r²SCAN predicts that tetragonal La₂Ni₄GeP₃ (P4̄m2) has a reflectance (450 nm) of 43 %, a reflectance (550 nm) of 44 %, a reflectance (633 nm) of 47 % and a reflectance (650 nm) of 46 %.
r2SCAN shifted to the HSE06 gap predicts that monoclinic SrMg₃TiN₄ (Cm) has a refractive index at long wavelengths of 2.32, an electronic permittivity of 5.37, a refractive index at 589 nm of 2.44, a birefringence at long wavelengths of 0.102, a birefringence at 589 nm of 0.131 and a Abbe number of 13.
r²SCAN gives monoclinic Fe₄AlGe (C2/m) a mean Bader basin volume (Fe) of 12.7 Å³, a mean Bader basin volume (Al) of 7.4 Å³ and a mean Bader basin volume (Ge) of 16.3 Å³.
r2SCAN+rVV10 gives CuAsTe3 (Cmc21) an energy above hull of 56 meV/atom, a cohesive energy of 2.92 eV/atom, a density of 6.22 g/cm³ and a formation energy with spin-orbit coupling of 0.028 eV/atom.
r²SCAN predicts that PuMo2Si2C (P4/mmm) has a states at the Fermi level per eV per atom of its element (Pu 6d) of 0.14, a states at the Fermi level per eV per atom of its element (Pu 5f) of 0.60, a states at the Fermi level per eV per atom of its element (Mo 4d) of 0.42, a states at the Fermi level per eV per atom of its element (Si 3p) of 0.11 and a states at the Fermi level per eV per atom of its element (C 2p) of 0.080.
r2SCAN+U predicts that cubic Cu₃As₄O₆F₆ (I23) has a volume of 13.5 Å³/atom.
r²SCAN gives monoclinic Na₃YPu₂S₆ (C2/m) a nearest neighbours (Y–S) of 2.76 Å, a nearest neighbours (Pu–S) of 2.80 Å and a nearest neighbours (Na–S) of 2.92 Å.
r2SCAN+rVV10 predicts that orthorhombic Rb₂AgMnS₄ (Fddd) has a quadrupole coupling size (S) of 13.2 MHz and a highest NQR line (S) of 7.34 MHz.
HSE gives rhombohedral Rb₃Tl₃PbO₈ (R3̄m) a calculated least direct gap of 2.24 eV, a calculated band gap with spin-orbit coupling of 2.12 eV and a calculated least direct gap with spin-orbit coupling of 2.20 eV.
r²SCAN predicts that orthorhombic Ti₃SnH₂ (Ama2) has a resistivity times mean free path along worst axis of 18.6 ×10⁻¹⁶ Ω m² and a spin polarisation of current of 8 %.
r2SCAN+U predicts that rhombohedral MgTi₂(PO₄)₃ (R3̄c) has an other spins edge below the valence band top of 2.75 eV and an other spins edge above the conduction band bottom of 1.24 eV.
r²SCAN predicts that tetragonal V₂MnIr₂CuAl₂ (P4̄m2) has a states at Fermi level with spin-orbit coupling of 0.43 per eV per atom and a cohesive energy with spin-orbit coupling of 5.08 eV/atom.